{"compound": "orthorhombic molybdenum nickel boride", "method": "r2SCAN", "net magnetization [μ_B/atom]": 0.0}